Calculated properties

Compound	System	Theory	Result
zincblende silicon carbide	antisite carbon on the silicon sublattice paired with an oxygen atom occupying a carbon lattice site (CSi–OC), 3C polytype, charge +1, spin 1/2, about C3v symmetry, nucleus: C with 4 Si at 1.88 to 1.89 Å, 5.13 Å from the atom with the most spin	r2SCAN on HSE06 geometries	Voronoi spin population of the atom 0.002 electrons
monoclinic zirconia	tungsten atom occupying a zirconium lattice site (WZr), charge 0, spin 1, about C1 symmetry, nucleus: Zr with 7 O at 2.05 to 2.28 Å, 3.44 Å from the atom with the most spin	HSE06	Voronoi spin population of the atom 0.008 electrons; l = 0 projected spin population in the atom's PAW sphere 0.002 electrons; d-orbital spin population in the atom's PAW sphere 0.006 electrons
m-hafnium oxide	calcium atom occupying a hafnium lattice site paired with interstitial copper (Ca<sub>Hf</sub>–Cu<sub>i</sub>), charge +2, spin 1/2, about C1 symmetry, nucleus: Hf with 7 O at 2.04 to 2.23 Å, 2.1 Å from the atom with the most spin	HSE06	Voronoi spin population of the atom -0.006 electrons; d-orbital spin population in the atom's PAW sphere -0.007 electrons
silicon	interstitial beryllium (Be<sub>i</sub>), charge +1, spin 1/2, about D3d symmetry, nucleus: Si with 4 Si at 2.35 to 2.36 Å, 5.92 Å from the atom with the most spin, mean of 2 alike	r2SCAN on HSE06 geometries	Voronoi spin population of the atom 0.008 electrons